DFT results

When a 2D slab of InGaSe2 is calculated with MACE-MPA-0 (machine-learned potential) (remark: without LO-TO splitting), the top optical phonon is 249 cm-1.